Simulation summary

Within WC, the (311) surface of IrSn2 (space group Fm-3m) (9.6 Å film) is found to have a DOS near E_F (about ±0.2 eV) of 0.625 states/eV per atom. Within DFT-PBEsol, the (100) surface of monoclinic CO5Sc5 (space group No. 12) (t_film = 4.7 Å) is found to have a DOS near E_F (about ±0.2 eV) of 0.223 states/eV per atom. Within DFT (LDA), a (101) film of AgTi (thickness ≈ 14 Å) is found to have a DOS near E_F (about ±0.2 eV) of 0.810 states/eV per atom. Within r²SCAN+D3(BJ), monoclinic IrSe4Sn (space group No. 12) is found to have a DOS near E_F (about ±0.2 eV) of 0.620 states/eV per atom.